DFT results

ordered Mg<sub>0.5</sub>Hg<sub>0.5</sub>I<sub>2</sub> in P2<sub>1</sub>/m, #11, 2D sheet, 2L; MS2; conduction-band effective mass 0.39 m_e
GaAl5PSb5 in Pm; PBE; conduction-band effective mass 0.11 m_e
Na<sub>3</sub>SbSe<sub>2</sub>S<sub>2</sub> in Fmm2, #42; AM05; conduction-band effective mass 0.76 m_e
WMoO6 in Pm; r2SCAN (remark: doubtful); conduction-band effective mass 0.86 m_e
Bi<sub>2</sub>InSbS<sub>2</sub>Te<sub>4</sub> in Pm, #6, 2D sheet, 1 monolayer; LDA (remark: doubtful); conduction-band effective mass 0.12 m_e
1T-HfSe2 in P-3m1, sheet, 2 layers; PBE+D3(BJ); conduction-band effective mass 0.32 m_e
Zn5SeTe4 in R3m; r2SCAN+D3(BJ); conduction-band effective mass 0.14 m_e
Ba2ZrSnO6 in Fm-3m; PBEsol; conduction-band effective mass 0.46 m_e
Al<sub>12</sub>As<sub>9</sub>Sb<sub>2</sub>P in Pm, #6; PBE; conduction-band effective mass 0.20 m_e
ZrGe<sub>2</sub>O<sub>6</sub> in C222, #21; revPBE; conduction-band effective mass 1.05 m_e
HfGeO<sub>4</sub> in Cmmm, #65; PBE; conduction-band effective mass 0.32 m_e
scandium indium aluminum oxide ScInAl<sub>2</sub>O<sub>6</sub> in R3, #146; r2SCAN; conduction-band effective mass 0.44 m_e
ordered LaIn<sub>0.5</sub>Ga<sub>0.5</sub>O<sub>3</sub> in R-3, #148; revPBE; conduction-band effective mass 0.48 m_e
BaPbHfZrO6 in Pmmm; PBEsol (remark: doubtful); conduction-band effective mass 0.65 m_e
ordered Mg<sub>0.2</sub>Cd<sub>0.2</sub>Zn<sub>0.6</sub>Se in Imm2, #44; r2SCAN; conduction-band effective mass 0.14 m_e
berndtite (SnS<sub>2</sub>) in P-3m1, #164, 2D sheet, 1 monolayer; LDA; conduction-band effective mass 0.36 m_e